Heusler MnNi₂Sb, +2% strain applied along the [001] axis | DFT-LDA | density of states within about 0.2 eV of the Fermi level 0.558 states/eV per atom | mean Fermi velocity 4.500 10⁵ m/s | spin polarisation near the Fermi level -6.64 % | largest spin moment on one atom 3.330 μB